Calculated properties

At the harmonic transition-state theory on r2SCAN+rVV10//rev-vdW-DF2 level, CH3CH(CH3)OH* dissociation into CH3CH(CH3)O* + H* on the Mo(110) surface at an acac coverage of 2.3 nm⁻² (1.75 nm² cell, acac: acetylacetonate) (remark: the same calculation in rev-vdW-DF2 missed its lab check on clean surfaces' barriers; the layer has a lower arrangement that the search missed; any barrier to entering the layer is left out; may be too fast, as any rise to the separated fragments isn't counted) shows a log10 of the reactive sticking coefficient at 300 °C, neglecting site blocking by the layer of 0.0.
According to harmonic transition-state theory on RPBE//rev-vdW-DF2, Ru(acac)2(CO)2(ads) → Ru(CH3C(O)CHC(CH2)O)(acac)(CO)2(ads) + H(ads) on O-precovered Ru(10-15) (5.9 O/nm²) (1.69 nm² cell, acac: acetylacetonate) (remark: the layer rearranges into a higher form than its reference, and a lower one may exist; the search may have missed a lower arrangement of the layer; may be too fast, as any rise to the separated fragments isn't counted) has a log10 of the reactive sticking coefficient at 300 °C, neglecting site blocking by the layer of -34.1.
At the harmonic transition-state theory on rev-vdW-DF2 level, the reaction Ir(EtCp)(chd)* → Ir(EtCp)* + chd* on Ir(211) precovered with 5.5 H per nm² (1.82 nm² cell, chd: 1,3-cyclohexadiene) (remark: this method missed its lab check on clean surfaces' barriers; DFT didn't follow the whole path; the saddle is mainly another motion than the bond's breaking; may be too fast, as any rise to the separated fragments isn't counted) shows a log10 of the reactive sticking coefficient at 300 °C, neglecting site blocking by the layer of 0.0.
According to harmonic transition-state theory on r2SCAN+rVV10//rev-vdW-DF2, the reaction Rh(Me-amd)(CO)2* → Rh(CH3NC(CH3)NCH2)(CO)2* + H* on Rh(111) precovered with 11.4 Al per nm² (1.57 nm² cell, Me-amd: N,N'-dimethylacetamidinate) (remark: the same calculation in rev-vdW-DF2 missed its lab check on clean surfaces' barriers; the layer has a lower arrangement that the search missed; the surface itself rearranges; the search may have missed a lower arrangement of the layer; the slab's lower magnetic state isn't used; may be too fast, as any rise to the separated fragments isn't counted) has a log10 of the reactive sticking coefficient at 300 °C of 0.0.